Q: What does r2SCAN+rVV10 give for Na2Zr(OH)6 (P-3, No. 147)?
A: The energy offset between the first and second valence bands is 0.00 eV.